{"compound": "Mg2NiNb2O8", "space_group": "C2/c", "method": "r²SCAN+U", "remark": "the magnetic order is undecided", "largest atomic moment [μB]": 1.71, "magnetisation [T]": 0.16, "lead of parallel spins over the best other order [meV per magnetic atom]": 0.0}
{"compound": "lanthanum scandium selenide La₃ScSe₆", "space_group": "R-3", "method": "r²SCAN+rVV10", "formation energy [eV/atom]": -2.19}